Simulation summary

| formula | symmetry | case | theory | result |
|---|---|---|---|---|
| tetragonal CsRbTe | P4/nmm, No. 129 | -3% (001) biaxial strain | DFT (PBEsol) | lowest optical phonon at the zone centre (negative if imaginary) 40.34 cm⁻¹; mean electronic relative permittivity 3.647; long-wavelength refractive index (mean over directions) 1.910; birefringence (extraordinary less ordinary index) 0.020 |
| tetragonal MgAuP | P4/nmm, No. 129 | - | DFT (PBEsol) | volume 17.6 Å³/atom |